Computed values

[LAK on r2SCAN geometries] MgZnO2 (Pmc21) with F replacing 6.25% of the O atoms, i.e. 2.6×10²¹ F atoms per cm³, ordered alloy, periodic array of neutral dopants, site beside 2 Mg and 2 Zn, at the undoped r2SCAN lattice, site symmetry m, no spin-orbit coupling (remark: the same calculation in HSE06 missed its lab check; another form is close in energy, and other methods may prefer it): theoretical change in the band gap on doping (between the host-like band edges) = -0.112 eV
[LAK on r2SCAN geometries] F-43m InSb containing 4.5×10²⁰ cm⁻³ of N_Sb defects (3.12% of Sb sites), periodic array of neutral dopants, at the undoped r2SCAN+rVV10 lattice, no spin-orbit coupling (remark: the same calculation in HSE06 missed its lab check; the doped cell's gap is inverted; the doped cell is a semimetal): theoretical change in the band gap on doping (between the host-like band edges) = -0.551 eV